With LAK on r2SCAN geometries, we obtain for an O atom (bonded to 1 In and 3 Zn; 3.06 Å from the defect) at interstitial H (charge -1; as H on metal; nearest metals Zn at 1.6 Å, In at 1.9 Å, Zn at 2.9 Å, In at 3.1 Å and Ga at 3.2 Å) in a-InGaZnO₄ obtained at a quenching rate of 270 K ps⁻¹ (remark: such values missed their lab check; a learned potential made the glass; usually not the lowest form at this charge; the sign means little, as η is near 1) a quadrupole coupling C_Q of ¹⁷O of -1.56 MHz.